Calculated properties

LaCoBi2 in P4/nmm was studied in PBEsol, where its mean density of states in a window of roughly ±0.2 eV centred on E_F equals 0.631 states/eV per atom, its spin polarization near the Fermi level equals 0.63 %, its max. atomic spin moment m_s equals 0.969 μ_B, its magnetocrystalline anisotropy energy E_MCA (positive favors an easy axis) equals 0.034 meV per atom, its magneto-crystalline anisotropy energy (MAE) per volume (positive values favour an easy axis) equals 0.220 MJ/m³ and its orbital moment m_orb of the most strongly magnetic element equals 0.114 μ_B.